Calculated properties

[r2SCAN+rVV10 shifted to the HSE06 gap] SrYAuTe2S (Cmcm): refractive index at 589 nm (along a) = 3.48, refractive index at 589 nm (along b) = 3.55, refractive index at 589 nm (along c) = 3.24
[r2SCAN+rVV10 shifted to the HSE06 gap] Tl3Ba2PaS6 (C2/m): refractive index at 589 nm (at 4° from a) = 2.56, refractive index at 589 nm (along b) = 2.57, refractive index at 589 nm (nearly perpendicular to the ab plane) = 2.65
[r2SCAN meta-GGA] monoclinic Ag3MnI2F6 (C2/m, No. 12): mean spins with what they induce (Mn) = 2.64 μB
[r2SCAN meta-GGA] Sc2PaMoO8 (Cmmm): volume = 13 Å³ per atom